VSc2N3(10-10) [P-3m1, #164], 10.7 Å slab / PBE / vacuum work function 2.99 eV
Ni2Co3Si10(100) [C2/m, #12], 11.0 Å slab / r²SCAN / vacuum work function 4.99 eV